Computed values

pristine MgO(100), surface Mg atom (bonded to 5 O, and to C of the adsorbate; 0.2 Å above the adsorbate-free surface's top heavy atom) beside intact adsorbed hexafluorobutadiene, 0.71 nm⁻² coverage | r2SCAN ΔSCF on r2SCAN+rVV10 geometries (remark: its lab check passed, but had no case like this; at best metastable, as a reacted form is lower) | magnesium 2p3/2 core-electron binding energy shift (ΔCEBE) from the same level in the substrate 0.74 eV | Mg 2p3/2 BE shift from the substrate line (initial-state part only) 0.63 eV | final-state relaxation term in BE(Mg 2p3/2) − BE(substrate Mg 2p3/2) 0.11 eV